1. gaseous GaCl(PH3), name: chloro(phosphine)gallium: binary-encounter-Bethe (BEB) theory on G0W0 levels//ωB97X-D3(BJ) (remark: not checked against measurements) total electron impact ionisation cross-section at 70 eV 12.3 Å², total electron impact ionisation cross-section at 100 eV 11.6 Å², total electron impact ionisation cross-section at 200 eV 8.90 Å², total electron impact ionisation cross-section at 500 eV 5.25 Å², total electron impact ionisation cross-section at 1000 eV 3.24 Å²
2. gaseous PbBr2, name: lead dibromide: binary-encounter-Bethe (BEB) theory on G0W0 levels//ωB97X-D3(BJ) (remark: not checked against measurements; too low, as an outer core shell is left out) total electron impact ionisation cross-section at 70 eV 13.4 Å², total electron impact ionisation cross-section at 100 eV 12.2 Å², total electron impact ionisation cross-section at 200 eV 8.82 Å², total electron impact ionisation cross-section at 500 eV 4.81 Å², total electron impact ionisation cross-section at 1000 eV 2.83 Å²
3. gaseous MoCl5(SMe2), name: pentachloro(dimethyl sulfide)molybdenum: binary-encounter-Bethe (BEB) theory on G0W0 levels//ωB97X-D3(BJ) (remark: not checked against measurements) total electron impact ionisation cross-section at 70 eV 33.1 Å², total electron impact ionisation cross-section at 100 eV 31.6 Å², total electron impact ionisation cross-section at 200 eV 24.3 Å², total electron impact ionisation cross-section at 500 eV 13.9 Å², total electron impact ionisation cross-section at 1000 eV 8.34 Å²
4. gaseous MoPhCl5, name: pentachloro(phenyl)molybdenum: binary-encounter-Bethe (BEB) theory on G0W0 levels//ωB97X-D3(BJ) (remark: not checked against measurements) total electron impact ionisation cross-section at 70 eV 36.7 Å², total electron impact ionisation cross-section at 100 eV 35.2 Å², total electron impact ionisation cross-section at 200 eV 27.3 Å², total electron impact ionisation cross-section at 500 eV 15.7 Å², total electron impact ionisation cross-section at 1000 eV 9.46 Å²
5. gaseous AuI2, name: gold diiodide: binary-encounter-Bethe (BEB) theory on G0W0 levels//ωB97X-D3(BJ) (remark: not checked against measurements) total electron impact ionisation cross-section at 70 eV 17.2 Å², total electron impact ionisation cross-section at 100 eV 16.1 Å², total electron impact ionisation cross-section at 200 eV 12.2 Å², total electron impact ionisation cross-section at 500 eV 6.97 Å², total electron impact ionisation cross-section at 1000 eV 4.18 Å²
6. gaseous GaCl(OMe), name: chloro(methoxo)gallium: binary-encounter-Bethe (BEB) theory on G0W0 levels//ωB97X-D3(BJ) (remark: not checked against measurements) total electron impact ionisation cross-section at 70 eV 11.2 Å², total electron impact ionisation cross-section at 100 eV 11.0 Å², total electron impact ionisation cross-section at 200 eV 9.04 Å², total electron impact ionisation cross-section at 500 eV 5.59 Å², total electron impact ionisation cross-section at 1000 eV 3.50 Å²
7. gaseous As(iPr)Cl2, name: dichloro(isopropyl)arsine: binary-encounter-Bethe (BEB) theory on G0W0 levels//ωB97X-D3(BJ) (remark: not checked against measurements) total electron impact ionisation cross-section at 70 eV 19.6 Å², total electron impact ionisation cross-section at 100 eV 18.7 Å², total electron impact ionisation cross-section at 200 eV 14.3 Å², total electron impact ionisation cross-section at 500 eV 8.18 Å², total electron impact ionisation cross-section at 1000 eV 4.90 Å²
8. gaseous WO2I, name: iododioxotungsten: binary-encounter-Bethe (BEB) theory on G0W0 levels//ωB97X-D3(BJ) (remark: not checked against measurements) total electron impact ionisation cross-section at 70 eV 12.5 Å², total electron impact ionisation cross-section at 100 eV 12.1 Å², total electron impact ionisation cross-section at 200 eV 9.71 Å², total electron impact ionisation cross-section at 500 eV 5.77 Å², total electron impact ionisation cross-section at 1000 eV 3.52 Å²
9. gaseous RhBr(CO), name: bromo(carbonyl)rhodium: binary-encounter-Bethe (BEB) theory on G0W0 levels//ωB97X-D3(BJ) (remark: not checked against measurements) total electron impact ionisation cross-section at 70 eV 13.3 Å², total electron impact ionisation cross-section at 100 eV 12.9 Å², total electron impact ionisation cross-section at 200 eV 10.4 Å², total electron impact ionisation cross-section at 500 eV 6.19 Å², total electron impact ionisation cross-section at 1000 eV 3.78 Å²
10. gaseous AgCl(PH3), name: chloro(phosphine)silver: binary-encounter-Bethe (BEB) theory on G0W0 levels//ωB97X-D3(BJ) (remark: not checked against measurements) total electron impact ionisation cross-section at 70 eV 14.4 Å², total electron impact ionisation cross-section at 100 eV 13.9 Å², total electron impact ionisation cross-section at 200 eV 11.0 Å², total electron impact ionisation cross-section at 500 eV 6.51 Å², total electron impact ionisation cross-section at 1000 eV 3.96 Å²
11. gaseous ScO(OH), name: hydroxooxoscandium: binary-encounter-Bethe (BEB) theory on G0W0 levels//ωB97X-D3(BJ) (remark: not checked against measurements) total electron impact ionisation cross-section at 70 eV 8.45 Å², total electron impact ionisation cross-section at 100 eV 8.45 Å², total electron impact ionisation cross-section at 200 eV 7.05 Å², total electron impact ionisation cross-section at 500 eV 4.32 Å², total electron impact ionisation cross-section at 1000 eV 2.67 Å²
12. gaseous SiMe2(NCO), name: (isocyanato)dimethylsilicon: binary-encounter-Bethe (BEB) theory on G0W0 levels//ωB97X-D3(BJ) (remark: not checked against measurements) total electron impact ionisation cross-section at 70 eV 14.2 Å², total electron impact ionisation cross-section at 100 eV 13.9 Å², total electron impact ionisation cross-section at 200 eV 11.1 Å², total electron impact ionisation cross-section at 500 eV 6.52 Å², total electron impact ionisation cross-section at 1000 eV 3.96 Å²
13. gaseous SiMe3(OiPr), name: isopropoxytrimethylsilane: binary-encounter-Bethe (BEB) theory on G0W0 levels//ωB97X-D3(BJ) (remark: not checked against measurements) total electron impact ionisation cross-section at 70 eV 23.3 Å², total electron impact ionisation cross-section at 100 eV 22.6 Å², total electron impact ionisation cross-section at 200 eV 17.8 Å², total electron impact ionisation cross-section at 500 eV 10.4 Å², total electron impact ionisation cross-section at 1000 eV 6.28 Å²
14. gaseous SbH2(NHMe), name: dihydrido(methylamido)antimony: binary-encounter-Bethe (BEB) theory on G0W0 levels//ωB97X-D3(BJ) (remark: not checked against measurements) total electron impact ionisation cross-section at 70 eV 11.4 Å², total electron impact ionisation cross-section at 100 eV 10.7 Å², total electron impact ionisation cross-section at 200 eV 8.15 Å², total electron impact ionisation cross-section at 500 eV 4.63 Å², total electron impact ionisation cross-section at 1000 eV 2.76 Å²
15. gaseous AsMe2(NEtMe), name: (ethylmethylamino)dimethylarsine: binary-encounter-Bethe (BEB) theory on G0W0 levels//ωB97X-D3(BJ) (remark: not checked against measurements) total electron impact ionisation cross-section at 70 eV 22.4 Å², total electron impact ionisation cross-section at 100 eV 21.5 Å², total electron impact ionisation cross-section at 200 eV 16.7 Å², total electron impact ionisation cross-section at 500 eV 9.61 Å², total electron impact ionisation cross-section at 1000 eV 5.78 Å²
16. gaseous RuF(NH2), name: amidofluororuthenium: binary-encounter-Bethe (BEB) theory on G0W0 levels//ωB97X-D3(BJ) (remark: not checked against measurements) total electron impact ionisation cross-section at 70 eV 9.91 Å², total electron impact ionisation cross-section at 100 eV 9.95 Å², total electron impact ionisation cross-section at 200 eV 8.37 Å², total electron impact ionisation cross-section at 500 eV 5.17 Å², total electron impact ionisation cross-section at 1000 eV 3.20 Å²
17. gaseous Si(OMe)3(StBu), name: (tert-butanethiolato)trimethoxysilane: binary-encounter-Bethe (BEB) theory on G0W0 levels//ωB97X-D3(BJ) (remark: not checked against measurements) total electron impact ionisation cross-section at 70 eV 32.8 Å², total electron impact ionisation cross-section at 100 eV 32.0 Å², total electron impact ionisation cross-section at 200 eV 25.5 Å², total electron impact ionisation cross-section at 500 eV 15.0 Å², total electron impact ionisation cross-section at 1000 eV 9.11 Å²
18. gaseous SeMe(tBu), name: (tert-butyl)(methyl)selenium: binary-encounter-Bethe (BEB) theory on Hartree-Fock orbitals with an ωB97M-V threshold (remark: not checked against measurements) total electron impact ionisation cross-section at 70 eV 17.9 Å², total electron impact ionisation cross-section at 100 eV 17.2 Å², total electron impact ionisation cross-section at 200 eV 13.3 Å², total electron impact ionisation cross-section at 500 eV 7.66 Å², total electron impact ionisation cross-section at 1000 eV 4.61 Å²
19. gaseous Se(OH)(OMe), name: hydroxo(methoxo)selenium: binary-encounter-Bethe (BEB) theory on G0W0 levels//ωB97X-D3(BJ) (remark: not checked against measurements) total electron impact ionisation cross-section at 70 eV 10.8 Å², total electron impact ionisation cross-section at 100 eV 10.6 Å², total electron impact ionisation cross-section at 200 eV 8.60 Å², total electron impact ionisation cross-section at 500 eV 5.12 Å², total electron impact ionisation cross-section at 1000 eV 3.12 Å²
20. gaseous Si(NMe2)3(OiPr), name: tris(dimethylamino)(isopropoxy)silane: binary-encounter-Bethe (BEB) theory on G0W0 levels//ωB97X-D3(BJ) (remark: not checked against measurements) total electron impact ionisation cross-section at 70 eV 39.7 Å², total electron impact ionisation cross-section at 100 eV 38.7 Å², total electron impact ionisation cross-section at 200 eV 30.7 Å², total electron impact ionisation cross-section at 500 eV 17.9 Å², total electron impact ionisation cross-section at 1000 eV 10.9 Å²
21. gaseous Zr(OMe)4(NHMe2), name: (dimethylamine)tetramethoxozirconium: binary-encounter-Bethe (BEB) theory on Hartree-Fock orbitals with an ωB97M-V threshold (remark: not checked against measurements) total electron impact ionisation cross-section at 70 eV 29.6 Å², total electron impact ionisation cross-section at 100 eV 29.6 Å², total electron impact ionisation cross-section at 200 eV 24.3 Å², total electron impact ionisation cross-section at 500 eV 14.6 Å², total electron impact ionisation cross-section at 1000 eV 8.96 Å²
22. gaseous Mn(SiH3)(CO)5, name: pentacarbonyl(silyl)manganese: binary-encounter-Bethe (BEB) theory on Hartree-Fock orbitals with an ωB97M-V threshold (remark: not checked against measurements; its ionization threshold is unsure) total electron impact ionisation cross-section at 70 eV 19.0 Å², total electron impact ionisation cross-section at 100 eV 19.5 Å², total electron impact ionisation cross-section at 200 eV 16.8 Å², total electron impact ionisation cross-section at 500 eV 10.6 Å², total electron impact ionisation cross-section at 1000 eV 6.60 Å²
23. gaseous [CuI]2, name: copper monoiodide dimer: binary-encounter-Bethe (BEB) theory on G0W0 levels//ωB97X-D3(BJ) (remark: not checked against measurements) total electron impact ionisation cross-section at 70 eV 15.7 Å², total electron impact ionisation cross-section at 100 eV 15.9 Å², total electron impact ionisation cross-section at 200 eV 14.1 Å², total electron impact ionisation cross-section at 500 eV 9.43 Å², total electron impact ionisation cross-section at 1000 eV 6.11 Å²
24. gaseous Ir(CO), name: carbonyliridium: binary-encounter-Bethe (BEB) theory on G0W0 levels//ωB97X-D3(BJ) (remark: not checked against measurements) total electron impact ionisation cross-section at 70 eV 10.6 Å², total electron impact ionisation cross-section at 100 eV 10.3 Å², total electron impact ionisation cross-section at 200 eV 8.32 Å², total electron impact ionisation cross-section at 500 eV 4.99 Å², total electron impact ionisation cross-section at 1000 eV 3.05 Å²
25. gaseous MoCl3Br2, name: dibromotrichloromolybdenum: binary-encounter-Bethe (BEB) theory on G0W0 levels//ωB97X-D3(BJ) (remark: not checked against measurements) total electron impact ionisation cross-section at 70 eV 23.8 Å², total electron impact ionisation cross-section at 100 eV 22.5 Å², total electron impact ionisation cross-section at 200 eV 17.2 Å², total electron impact ionisation cross-section at 500 eV 9.79 Å², total electron impact ionisation cross-section at 1000 eV 5.86 Å²
26. gaseous VO(NH2)3, name: triamidooxovanadium: binary-encounter-Bethe (BEB) theory on G0W0 levels//ωB97X-D3(BJ) (remark: not checked against measurements) total electron impact ionisation cross-section at 70 eV 14.1 Å², total electron impact ionisation cross-section at 100 eV 14.0 Å², total electron impact ionisation cross-section at 200 eV 11.6 Å², total electron impact ionisation cross-section at 500 eV 7.07 Å², total electron impact ionisation cross-section at 1000 eV 4.35 Å²
27. gaseous CFBr2, name: dibromofluoromethyl radical: binary-encounter-Bethe (BEB) theory on G0W0 levels//ωB97X-D3(BJ) (remark: not checked against measurements) total electron impact ionisation cross-section at 70 eV 10.8 Å², total electron impact ionisation cross-section at 100 eV 10.5 Å², total electron impact ionisation cross-section at 200 eV 8.28 Å², total electron impact ionisation cross-section at 500 eV 4.86 Å², total electron impact ionisation cross-section at 1000 eV 2.94 Å²
28. gaseous RhBr, name: rhodium monobromide: binary-encounter-Bethe (BEB) theory on G0W0 levels//ωB97X-D3(BJ) (remark: not checked against measurements) total electron impact ionisation cross-section at 70 eV 11.4 Å², total electron impact ionisation cross-section at 100 eV 10.9 Å², total electron impact ionisation cross-section at 200 eV 8.57 Å², total electron impact ionisation cross-section at 500 eV 5.02 Å², total electron impact ionisation cross-section at 1000 eV 3.04 Å²
29. gaseous iBu, name: isobutyl radical: binary-encounter-Bethe (BEB) theory on G0W0 levels//ωB97X-D3(BJ) (remark: not checked against measurements) total electron impact ionisation cross-section at 70 eV 11.9 Å², total electron impact ionisation cross-section at 100 eV 11.5 Å², total electron impact ionisation cross-section at 200 eV 8.98 Å², total electron impact ionisation cross-section at 500 eV 5.21 Å², total electron impact ionisation cross-section at 1000 eV 3.14 Å²
30. gaseous SnMeI3, name: triiodo(methyl)tin: binary-encounter-Bethe (BEB) theory on G0W0 levels//ωB97X-D3(BJ) (remark: not checked against measurements) total electron impact ionisation cross-section at 70 eV 23.2 Å², total electron impact ionisation cross-section at 100 eV 21.2 Å², total electron impact ionisation cross-section at 200 eV 15.3 Å², total electron impact ionisation cross-section at 500 eV 8.35 Å², total electron impact ionisation cross-section at 1000 eV 4.91 Å²
31. gaseous Ga(acac)3, name: tris(acetylacetonato)gallium: binary-encounter-Bethe (BEB) theory on G0W0 levels//ωB97X-D3(BJ) (remark: not checked against measurements) total electron impact ionisation cross-section at 70 eV 51.1 Å², total electron impact ionisation cross-section at 100 eV 50.6 Å², total electron impact ionisation cross-section at 200 eV 41.4 Å², total electron impact ionisation cross-section at 500 eV 25.1 Å², total electron impact ionisation cross-section at 1000 eV 15.5 Å²
32. gaseous ZrCp(NH2)3, name: triamido(cyclopentadienyl)zirconium: binary-encounter-Bethe (BEB) theory on G0W0 levels//ωB97X-D3(BJ) (remark: not checked against measurements) total electron impact ionisation cross-section at 70 eV 26.4 Å², total electron impact ionisation cross-section at 100 eV 25.6 Å², total electron impact ionisation cross-section at 200 eV 20.2 Å², total electron impact ionisation cross-section at 500 eV 11.8 Å², total electron impact ionisation cross-section at 1000 eV 7.14 Å²